[r2SCAN+rVV10] orthorhombic (Pca2_1) ZrO2(001) ferroelectric capacitor with Ta-terminated TaC(111) electrodes at zero bias, slab spanning 8 cation planes, NaCl-structure TaC constrained to the film's in-plane lattice, one domain, abrupt interfaces, P referenced to cubic fluorite and directed away from the interface where plane numbering starts (remark: not checked against measurements): N(E_F) in cation plane 7 = 0.0063 per eV per cation, N(E_F) in cation plane 8 = 0.14 per eV per cation
[r2SCAN+rVV10] short-circuited RhAl/KNbO3/RhAl (001) heterostructure with Rh-terminated RhAl and with KNbO3 in the tetragonal P4mm phase, 17 cation layers, NbO2-terminated, CsCl-type RhAl strained to match the film, abrupt interfaces, single domain, layers numbered from the interface the polarization points away from (remark: not checked against measurements; the electrode is strained by up to 5.6%): N(E_F) in cation plane 7 = 0.045 per eV per cation, N(E_F) in cation plane 8 = 0.0010 per eV per cation, N(E_F) in cation plane 9 = 0.092 per eV per cation, N(E_F) in cation plane 10 = 0.0020 per eV per cation, N(E_F) in cation plane 11 = 0.18 per eV per cation, N(E_F) in cation plane 12 = 0.0036 per eV per cation
[r2SCAN+rVV10] orthorhombic (Pca2_1) Hf0.5Zr0.5O2(001) ferroelectric capacitor with Ti-terminated TiN(111) electrodes at zero bias, 8 cation planes thick, ordered alloy, rock-salt TiN strained to fit the film, abrupt single-domain model, polarization counted from cubic fluorite, polarized from bottom to top, with one O vacancy between cation planes 4 and 5 from the bottom, on a site that is threefold in the bulk, one per 79 Å², neutral cell, planes counted from the interface that the polarization points away from (remark: not checked against measurements; the film became distorted at an interface): N(E_F) in cation plane 7 = 0.061 per eV per cation, N(E_F) in cation plane 8 = 0.32 per eV per cation
[r2SCAN+rVV10] wurtzite-type Al0.67Sc0.33N(0001) capacitor with Ti-terminated TiN(111) electrodes at zero bias, 8 cation planes thick, ordered alloy with zigzag chains of the rarer cation, rock-salt TiN strained to fit the film, abrupt single-domain model, with 1/3 N removed for each outermost cation at its top interface, polarized away from the top interface, planes counted from the interface that the polarization points away from (remark: not checked against measurements; the electrode is strained by up to 5.6%): N(E_F) in cation plane 7 = 0.0071 per eV per cation, N(E_F) in cation plane 8 = 0.022 per eV per cation
[r2SCAN+rVV10] short-circuited RhAl/PbTiO3/RhAl (001) heterostructure with Rh-terminated RhAl and with PbTiO3 in the tetragonal P4mm phase, 16 cation planes thick, ending in TiO2 below and PbO above, CsCl-type RhAl strained to fit the film, abrupt single-domain model, polarized away from the top interface, planes counted from the interface that the polarization points away from (remark: not checked against measurements; the electrode is strained by up to 7.8%): N(E_F) in cation plane 7 = 5.1e-05 per eV per cation, N(E_F) in cation plane 8 = 4.3e-05 per eV per cation, N(E_F) in cation plane 9 = 8.4e-05 per eV per cation, N(E_F) in cation plane 10 = 0.0024 per eV per cation, N(E_F) in cation plane 11 = 0.00076 per eV per cation, N(E_F) in cation plane 12 = 0.078 per eV per cation
[r2SCAN+rVV10] ferroelectric t-PbTiO3(001) (P4mm) between (001)-oriented rhodium plates with no voltage across them, 17 cation planes thick, ending in TiO2, fcc Rh strained to fit the film, abrupt single-domain model, planes counted from the interface that the polarization points away from (remark: not checked against measurements): N(E_F) in cation plane 7 = 1.9e-05 per eV per cation, N(E_F) in cation plane 8 = 3.9e-05 per eV per cation, N(E_F) in cation plane 9 = 0.00087 per eV per cation, N(E_F) in cation plane 10 = 0.00033 per eV per cation, N(E_F) in cation plane 11 = 0.026 per eV per cation, N(E_F) in cation plane 12 = 0.0018 per eV per cation
[r2SCAN+rVV10] wurtzite AlN(0001) thin-film capacitor with its top and bottom V(110) electrodes shorted together, 8 cation planes thick, bcc V strained to fit the film, abrupt single-domain model, planes counted from the interface that the polarization points away from (remark: not checked against measurements): N(E_F) in cation plane 7 = 0.0033 per eV per cation, N(E_F) in cation plane 8 = 0.017 per eV per cation
[r2SCAN+rVV10] a shorted capacitor of wurtzite Al0.67Sc0.33N (0001) between Pt(111) electrodes, 8 cation planes thick, ordered alloy with zigzag chains of the rarer cation, fcc Pt strained to fit the film, abrupt single-domain model, with Mg in place of all the outermost cations at its top interface, polarized toward the top interface, polarity named as it started, planes counted from the interface that the polarization points away from (remark: not checked against measurements; the film didn't stay uniform, so its phase and any polarization are only the starting ones): N(E_F) in cation plane 7 = 0.015 per eV per cation, N(E_F) in cation plane 8 = 0.0072 per eV per cation
[r2SCAN+rVV10] wurtzite-type ZnO(0001) capacitor with O-terminated RuO2(101) electrodes at zero bias, 8 cation planes thick, rutile RuO2 strained to fit the film, abrupt single-domain model, planes counted from the interface that the polarization points away from (remark: not checked against measurements): N(E_F) in cation plane 7 = 0.0016 per eV per cation, N(E_F) in cation plane 8 = 0.014 per eV per cation
[r2SCAN+rVV10] a shorted capacitor of polar (Pca21) Hf0.5Zr0.5O2 (001) between Si-ended CoSi2(001) electrodes, 12 cation planes thick, ordered alloy, fluorite-type CoSi2 strained to fit the film, abrupt single-domain model, polarization counted from cubic fluorite, planes counted from the interface that the polarization points away from (remark: not checked against measurements; the electrode is strained by up to 5.1%): N(E_F) in cation plane 7 = 1.4e-07 per eV per cation, N(E_F) in cation plane 8 = 1.7e-06 per eV per cation, N(E_F) in cation plane 9 = 2.7e-05 per eV per cation, N(E_F) in cation plane 10 = 0.00038 per eV per cation, N(E_F) in cation plane 11 = 0.0048 per eV per cation, N(E_F) in cation plane 12 = 0.14 per eV per cation
[r2SCAN+rVV10] shorted metal-ferroelectric-metal structure of Pca2_1 Hf0.5Zr0.5O2(001) with W(110) as top and bottom electrodes, 8 cation planes thick, ordered alloy, bcc W strained to fit the film, abrupt single-domain model, polarization counted from cubic fluorite, with 1/2 O removed for each outermost cation at its top interface, polarized toward the top interface, planes counted from the interface that the polarization points away from (remark: not checked against measurements): N(E_F) in cation plane 7 = 0.029 per eV per cation, N(E_F) in cation plane 8 = 0.29 per eV per cation
[r2SCAN+rVV10] short-circuited Ru/wz-AlN/Ru heterostructure with all layers (0001)-oriented, 10 cation planes thick, hcp Ru strained to fit the film, abrupt single-domain model, planes counted from the interface that the polarization points away from (remark: not checked against measurements): N(E_F) in cation plane 7 = 2.4e-05 per eV per cation, N(E_F) in cation plane 8 = 0.00035 per eV per cation, N(E_F) in cation plane 9 = 0.0034 per eV per cation, N(E_F) in cation plane 10 = 0.0098 per eV per cation
[r2SCAN+rVV10] ferroelectric t-BaTiO3(001) (P4mm) between (001)-oriented aluminum plates with no voltage across them, 16 cation planes thick, ending in TiO2 below and BaO above, fcc Al strained to fit the film, abrupt single-domain model, polarized away from the top interface, planes counted from the interface that the polarization points away from (remark: not checked against measurements; an electrode reconstructed): N(E_F) in cation plane 7 = 0.0045 per eV per cation, N(E_F) in cation plane 8 = 0.37 per eV per cation, N(E_F) in cation plane 9 = 0.0056 per eV per cation, N(E_F) in cation plane 10 = 0.50 per eV per cation, N(E_F) in cation plane 11 = 0.0078 per eV per cation, N(E_F) in cation plane 12 = 0.70 per eV per cation
[r2SCAN+rVV10] shorted capacitor of wurtzite Al0.67Sc0.33N (0001) on Pt(111) and under Al(111), 8 cation planes thick, ordered alloy with zigzag chains of the rarer cation, fcc Pt and fcc Al strained to fit the film, abrupt single-domain model, polarized toward the top interface, planes counted from the interface that the polarization points away from (remark: not checked against measurements): N(E_F) in cation plane 7 = 0.0054 per eV per cation, N(E_F) in cation plane 8 = 0.039 per eV per cation
[r2SCAN+rVV10] wurtzite GaN(0001) thin-film capacitor with its top and bottom Al(111) electrodes shorted together, 8 cation planes thick, fcc Al strained to fit the film, single domain, planes counted from the interface that the polarization points away from (remark: not checked against measurements; an electrode reconstructed; an interface reacted): N(E_F) in cation plane 7 = 0.011 per eV per cation, N(E_F) in cation plane 8 = 0.064 per eV per cation
[r2SCAN+rVV10] orthorhombic (Pca2_1) Hf0.5Zr0.5O2(001) ferroelectric capacitor with O-terminated IrO2(100) electrodes at zero bias, 8 cation planes thick, ordered alloy, rutile IrO2 strained to fit the film, abrupt single-domain model, polarization counted from cubic fluorite, polarized from bottom to top, with one O vacancy in the outermost layer at the top interface, one per 79 Å², neutral cell, planes counted from the interface that the polarization points away from (remark: not checked against measurements; the film became distorted at an interface): N(E_F) in cation plane 7 = 0.0026 per eV per cation, N(E_F) in cation plane 8 = 0.044 per eV per cation
[r2SCAN+rVV10] orthorhombic (Pca2_1) Hf0.5Zr0.5O2(001) ferroelectric capacitor with Ta-terminated TaC(111) electrodes at zero bias, 8 cation planes thick, ordered alloy, rock-salt TaC strained to fit the film, abrupt single-domain model, polarization counted from cubic fluorite, planes counted from the interface that the polarization points away from (remark: not checked against measurements): N(E_F) in cation plane 7 = 0.0085 per eV per cation, N(E_F) in cation plane 8 = 0.19 per eV per cation
[r2SCAN+rVV10] shorted metal-ferroelectric-metal structure of Pca2_1 Hf0.5Zr0.5O2(001) with Pt(110) as top and bottom electrodes, 8 cation planes thick, ordered alloy, fcc Pt strained to fit the film, abrupt single-domain model, polarization counted from cubic fluorite, polarized from bottom to top, with one O moved from the film's outermost layer into the electrode at the top interface, one per 79 Å², neutral cell, planes counted from the interface that the polarization points away from (remark: not checked against measurements; the electrode is strained by up to 5.7%; an electrode reconstructed; the defect is spread over several sites): N(E_F) in cation plane 7 = 0.0027 per eV per cation, N(E_F) in cation plane 8 = 0.040 per eV per cation
[r2SCAN+rVV10] ferroelectric t-KNbO3(001) (P4mm) between (001)-oriented aluminum plates with no voltage across them, 16 cation planes thick, ending in NbO2 below and KO above, fcc Al strained to fit the film, abrupt single-domain model, polarized toward the top interface, planes counted from the interface that the polarization points away from (remark: not checked against measurements; an electrode reconstructed): N(E_F) in cation plane 7 = 0.29 per eV per cation, N(E_F) in cation plane 8 = 0.0049 per eV per cation, N(E_F) in cation plane 9 = 0.44 per eV per cation, N(E_F) in cation plane 10 = 0.0079 per eV per cation, N(E_F) in cation plane 11 = 0.73 per eV per cation, N(E_F) in cation plane 12 = 0.012 per eV per cation
[r2SCAN+rVV10] shorted metal-ferroelectric-metal structure of Pca2_1 Hf0.5Zr0.5O2(001) with Rh(111) as top and bottom electrodes, cation-ordered monodomain film of 8 cation layers, fcc Rh electrodes strained to the film lattice, sharp interfaces, P relative to cubic fluorite, layer index increasing along P (remark: not checked against measurements; the electrode is strained by up to 5.4%): N(E_F) in cation plane 7 = 0.0058 per eV per cation, N(E_F) in cation plane 8 = 0.081 per eV per cation
[r2SCAN+rVV10] WZ GaN(0001) between Zr-terminated ZrB2(0001) plates with no voltage across them, monodomain film of 8 cation layers, abrupt interfaces, ZrB2 in the AlB2 structure strained to match it, layer 1 at the tail of the polarization vector (remark: not checked against measurements): N(E_F) in cation plane 7 = 0.0034 per eV per cation, N(E_F) in cation plane 8 = 0.0044 per eV per cation
[r2SCAN+rVV10] short-circuited CoAl/KNbO3/CoAl (001) heterostructure with Co-terminated CoAl and with KNbO3 in the tetragonal P4mm phase, 17 cation layers, KO-terminated, CsCl-type CoAl strained to match the film, abrupt interfaces, single domain, layers numbered from the interface the polarization points away from (remark: not checked against measurements): N(E_F) in cation plane 7 = 1.7e-06 per eV per cation, N(E_F) in cation plane 8 = 2.7e-05 per eV per cation, N(E_F) in cation plane 9 = 8.1e-07 per eV per cation, N(E_F) in cation plane 10 = 8.2e-05 per eV per cation, N(E_F) in cation plane 11 = 3.9e-06 per eV per cation, N(E_F) in cation plane 12 = 0.00052 per eV per cation
[r2SCAN+rVV10] wurtzite-type Zn0.67Mg0.33O(0001) capacitor with Nb-terminated NbN(111) electrodes at zero bias, 8 cation planes thick, ordered alloy with zigzag chains of the rarer cation, rock-salt NbN strained to fit the film, single domain, planes counted from the interface that the polarization points away from (remark: not checked against measurements; an interface reacted): N(E_F) in cation plane 7 = 0.014 per eV per cation, N(E_F) in cation plane 8 = 0.030 per eV per cation
[r2SCAN+rVV10] shorted metal-ferroelectric-metal structure of Pca2_1 Hf0.5Zr0.5O2(001) with Mo(110) as top and bottom electrodes, 8 cation planes thick, ordered alloy, bcc Mo strained to fit the film, abrupt single-domain model, polarization counted from cubic fluorite, with 1 O added for each outermost cation at its top interface, polarized away from the top interface, planes counted from the interface that the polarization points away from (remark: not checked against measurements): N(E_F) in cation plane 7 = 0.0080 per eV per cation, N(E_F) in cation plane 8 = 0.17 per eV per cation
[r2SCAN+rVV10] P4mm PbZr0.5Ti0.5O3(001) slab between two IrO2-terminated SrIrO3(001) electrodes held at the same potential, 17 cation planes thick, ending in PbO, ordered alloy, cubic perovskite SrIrO3 strained to fit the film, abrupt single-domain model, planes counted from the interface that the polarization points away from (remark: not checked against measurements): N(E_F) in cation plane 7 = 6.5e-07 per eV per cation, N(E_F) in cation plane 8 = 2.9e-07 per eV per cation, N(E_F) in cation plane 9 = 8.9e-08 per eV per cation, N(E_F) in cation plane 10 = 4.2e-07 per eV per cation, N(E_F) in cation plane 11 = 2.2e-06 per eV per cation, N(E_F) in cation plane 12 = 1.4e-05 per eV per cation
[r2SCAN+rVV10] wurtzite AlN(0001) thin-film capacitor with its top and bottom Cr(110) electrodes shorted together, 8 cation planes thick, bcc Cr strained to fit the film, abrupt single-domain model, planes counted from the interface that the polarization points away from (remark: not checked against measurements): N(E_F) in cation plane 7 = 0.0059 per eV per cation, N(E_F) in cation plane 8 = 0.030 per eV per cation
[r2SCAN+rVV10] slab of Pca2_1 Hf0.5Zr0.5O2(001) in contact on both sides with the Si face of short-circuited MoSi2(001) electrodes, 8 cation planes thick, ordered alloy, tetragonal MoSi2 strained to fit the film, abrupt single-domain model, polarization counted from cubic fluorite, polarized from bottom to top, with one O moved from the film's outermost layer into the electrode at the top interface, one per 53 Å², neutral cell, planes counted from the interface that the polarization points away from (remark: not checked against measurements): N(E_F) in cation plane 7 = 0.0034 per eV per cation, N(E_F) in cation plane 8 = 0.043 per eV per cation
[r2SCAN+rVV10] a shorted capacitor of tetragonal (P4mm) PbTiO3 (001) between SrO-ended SrRuO3(001) electrodes, 17 cation planes thick, ending in TiO2, cubic perovskite SrRuO3 strained to fit the film, abrupt single-domain model, with Hf in place of all the outermost cations at its top interface, polarized toward the top interface, planes counted from the interface that the polarization points away from (remark: not checked against measurements): N(E_F) in cation plane 7 = 6.2e-07 per eV per cation, N(E_F) in cation plane 8 = 2.3e-07 per eV per cation, N(E_F) in cation plane 9 = 1.3e-07 per eV per cation, N(E_F) in cation plane 10 = 2.9e-08 per eV per cation, N(E_F) in cation plane 11 = 8.8e-07 per eV per cation, N(E_F) in cation plane 12 = 2e-07 per eV per cation
[r2SCAN+rVV10] shorted metal-ferroelectric-metal structure of Pca2_1 Hf0.5Zr0.5O2(001) with Pd(111) as top and bottom electrodes, cation-ordered monodomain film of 8 cation layers, fcc Pd electrodes strained to the film lattice, sharp interfaces, P relative to cubic fluorite, layer index increasing along P (remark: not checked against measurements; the electrode is strained by up to 5.4%): N(E_F) in cation plane 7 = 0.0078 per eV per cation, N(E_F) in cation plane 8 = 0.039 per eV per cation
[r2SCAN+rVV10] wurtzite Al0.86Sc0.14N(0001) thin-film capacitor with its top and bottom Mo(111) electrodes shorted together, 8 cation planes thick, ordered alloy with zigzag chains of the rarer cation, bcc Mo strained to fit the film, abrupt single-domain model, planes counted from the interface that the polarization points away from (remark: not checked against measurements; the electrode is strained by up to 5.8%): N(E_F) in cation plane 7 = 0.0044 per eV per cation, N(E_F) in cation plane 8 = 0.040 per eV per cation
[r2SCAN+rVV10] ferroelectric t-PbZr0.5Ti0.5O3(001) (P4mm) between (001)-oriented copper plates with no voltage across them, 17 cation planes thick, ending in PbO, ordered alloy, fcc Cu strained to fit the film, single domain, planes counted from the interface that the polarization points away from (remark: not checked against measurements; an interface reacted): N(E_F) in cation plane 7 = 7e-06 per eV per cation, N(E_F) in cation plane 8 = 1e-06 per eV per cation, N(E_F) in cation plane 9 = 1.5e-06 per eV per cation, N(E_F) in cation plane 10 = 1.3e-06 per eV per cation, N(E_F) in cation plane 11 = 8.4e-06 per eV per cation, N(E_F) in cation plane 12 = 2.6e-05 per eV per cation
[r2SCAN+rVV10] a shorted capacitor of polar (Pca21) Hf0.5Zr0.5O2 (001) between Ta-ended TaN(111) electrodes, 8 cation planes thick, ordered alloy, rock-salt TaN strained to fit the film, abrupt single-domain model, polarization counted from cubic fluorite, polarized from bottom to top, with one O moved from the film's outermost layer into the electrode at the bottom interface, one per 79 Å², neutral cell, planes counted from the interface that the polarization points away from (remark: not checked against measurements; an electrode reconstructed; the defect is spread over several sites): N(E_F) in cation plane 7 = 0.0084 per eV per cation, N(E_F) in cation plane 8 = 0.19 per eV per cation